Simulation summary

When CsRbAgInBr$_{6}$ [F$\bar{4}$3m] is calculated with MACE-MPA-0 (machine-learned potential), the average volume per atom is 35.1 A^3/atom. We ran GGA-PBEsol on GaBAl$_{2}$N$_{2}$P$_{2}$ [Pm] and found that its average volume per atom is 13.2 A^3/atom.